crystal	symmetry	system	theory	remark	result
Ag23InBAs7S32	P1	-	r2SCANh	-	energy relative to the most stable decomposition products 21 meV atom⁻¹
In5O5(OH)Cl4	P21/m	start: HSE06	G0W0 from HSE06 (with r2SCAN's spin-orbit coupling added)	-	minimum direct G0W0 band gap with spin-orbit coupling (HSE06 starting point) 3.25 eV; smallest vertical gap relative to the band gap Eg, both from HSE06-based G₀W₀ with spin-orbit effects included 0.26 eV
Li2CaMo6Se8	P1	-	r2SCAN meta-GGA	-	magnetic moment per atom 0.00 Bohr magnetons per atom
BaSr2V2O8	R-3m	-	r2SCAN meta-GGA	-	E_form -3.14 eV per atom
BaW24Al4Ge2B24	P-42m	-	r2SCAN meta-GGA	-	volume per atom 11.7 A^3/atom
protoenstatite (MgSiO3)	-	-	a search for surface states (r2SCAN)	-	calculated part of the energy gap Eg taken up by surface states 0.60 eV; calculated energy by which filled surface states extend into the bandgap 0.56 eV; calculated extent of unoccupied surface states into the band gap 0.04 eV
Ca15Sc(AsO3)(SeO3)15	P1	-	r2SCANh	-	volume per atom 13.9 A^3/atom
TlCu14In7Ga6O28	P-3	-	r2SCANh	-	calculated band gap including spin-orbit coupling 1.43 eV; crystallographic density Dx 6.58 g/cm³; energy relative to the most stable decomposition products 67 meV atom⁻¹
MoCuCd6As16	I222	-	r2SCAN+rVV10	-	shear modulus G 18 GPa; modulus of elasticity 49 GPa
BaIn2P2	P63/mmc	-	r2SCAN+rVV10	-	magnetic moment per atom 0.00 Bohr magnetons per atom
MoTeO6	P321	-	r2SCAN+U	-	volume per atom 14.0 A^3/atom
Ag15Ge2P15N32	P1	(012) surface	r2SCAN meta-GGA	perhaps lowered by a distortion	surface energy 1.51 J/m²
MgNb4O10	P1	-	G0W0 with spin-orbit coupling	-	calculated E_gap 1.17 eV
Pd3Hg	I4/mmm	-	r2SCAN meta-GGA	-	magnetic moment per atom 0.00 Bohr magnetons per atom
Sr9In2As6Te3	C2/m	-	r2SCAN+rVV10	-	crystallographic density Dx 4.74 g/cm³; energy relative to the most stable decomposition products 64 meV atom⁻¹; crystal binding energy relative to isolated atoms 3.82 eV per atom
ScNbN2	R-3m	-	DFT (PBEsol)	-	magnetic moment per atom 0.00 Bohr magnetons per atom